Calculated properties

| Formula | Method | Remark | Standard deviation over sites of the energy as a hydroxyl beside two trapped electrons less that as a hydride (charge -1) [eV] |
|---|---|---|---|
| interstitial H in a non-crystalline In-W-Zn mixed oxide (In:W:Zn = 3:1:2 by moles of metal) | HISS | a learned potential made the glass; not checked against measurements | 0.44 |
| H interstitial in an amorphous In-Si mixed oxide (In:Si = 5:1 by moles of metal) | DD-PBE0 | a learned potential made the glass; not checked against measurements; some of its traps are shallow in r2SCAN, and may ionise in a larger cell | 0.41 |